amorphous SiO$_2$ film surface with an areal OH density of 4.1/nm², reaction O-H* + MoCl5 → O-MoCl4* + HCl at a full inhibitor layer of pivalic acid (bound by tBuCOOH + OH* → C5H9O2* + H2O; 2.8 per nm²), less one molecule per cell,, cell footprint 1.45 nm²
functional: HSE06-D3(BJ)//r²SCAN+rVV10
remark: not checked against measurements; one patch of a glass that a learned potential made; the slab has a lower form
TS energy relative to separated reactants: 0.01 eV
E$_{TS}$ − E$_{IS}$, with the adsorbed state as initial state (IS): 1.13 eV
change in transition-state energy due to the inhibitor (inhibited − uninhibited, most favorable site on each): 0.52 eV
E(adsorbed products) − E(separated reactants): -0.46 eV
ΔE$_{rxn}$ (separated reactants → separated products): -0.23 eV